First-principles data

When PtNiCu6 (P4/mmm) ((001) in-plane biaxial strain of +4.5%) is calculated with PBEsol, the density of states within about 0.2 eV of the Fermi energy is 0.442 states/eV per atom and the half-trace of the in-plane stress tensor (compression negative) is 1.536 GPa.